PBE+D3(BJ) run on Pb2Sn2S3Se3 (space group C2/m), 2D slab, 1L nanosheet finished: workfunction = 5.55 eV